DFT results

According to HSE06+TS, As2 Ge2 Te5 [P$\bar{3}$m1] (scheme: MBD-FI, parts: layers) has an E$_{exf}$ (HSE06+TS) of 15.0 meV Å⁻².
According to HSE06+TS (on r2SCAN+D4's structures), Bi1 F1 H2 O2 [Pmmn] (scheme: MBD-FI, parts: layers) has an E$_{exf}$ (HSE06+TS) of 37.9 meV Å⁻².
According to HSE06+TS (on r2SCAN+rVV10's structures), the beryllium tin fluoride BeSnF$_4$ [R3] (scheme: MBD-FI, parts: layers) has an E$_{exf}$ (HSE06+TS) of 75.4 meV Å⁻².
According to HSE06+TS (on r2SCAN+rVV10's structures), O3 Sb1 Sc1 [R$\bar{3}$] (scheme: MBD-FI, parts: layers) has an E$_{exf}$ (HSE06+TS) of 22.0 meV Å⁻².
At the HSE06+TS (on r2SCAN+rVV10's structures) level, O3 S1 Si2 [C2/m] (scheme: MBD-FI, parts: layers) shows an E$_{exf}$ (HSE06+TS) of 8.5 meV Å⁻².
At the HSE06+TS (on r2SCAN+rVV10's structures) level, H2 Li1 O4 V1 [P1] (scheme: MBD-FI, parts: layers) (remark: unreliable with an alkali metal) shows an E$_{exf}$ (HSE06+TS) of 64.6 meV Å⁻².
At the HSE06+TS (on r2SCAN+D4's structures) level, O9 Te4 [R$\bar{3}$] (scheme: MBD, parts: layers) shows an E$_{exf}$ (HSE06+TS) of 25.0 meV Å⁻².
According to HSE06+TS (on r2SCAN+U+rVV10's structures), Co$_2$O$_3$ (cobalt(III) oxide) [C2/c] (scheme: MBD-FI, parts: layers) has an E$_{exf}$ (HSE06+TS) of 39.7 meV Å⁻².
According to HSE06+TS (on r2SCAN+rVV10's structures), F1 H2 N1 Zn1 [Pmm2] (scheme: MBD-FI, parts: layers) has an E$_{exf}$ (HSE06+TS) of 42.3 meV Å⁻².
According to HSE06+TS (on r2SCAN+rVV10's structures), B9C2N9 [Cm] (scheme: MBD, parts: layers) has an E$_{exf}$ (HSE06+TS) of 32.9 meV Å⁻².
At the HSE06+TS (on r2SCAN+U+rVV10's structures) level, HgCo3Si4O11Cl2 [Cm] (scheme: MBD-FI, parts: layers) shows an E$_{exf}$ (HSE06+TS) of 16.2 meV Å⁻².
At the HSE06+TS (on r2SCAN+U+rVV10's structures) level, the lithium titanium vanadium fluoride LiTiV$_2$F$_{15}$ [R3c] (scheme: MBD-FI, parts: layers) (remark: unreliable with an alkali metal) shows an E$_{exf}$ (HSE06+TS) of 17.9 meV Å⁻².